Simulation summary

Q: What does DFT (PBE) give for AlPtBa (P6̄m2) (same cell size and shape as BaPtSb)?
A: The DOS within ~0.2 eV of E_F is 0.760 states/eV per atom and the average v_F is 4.291 10⁵ m/s.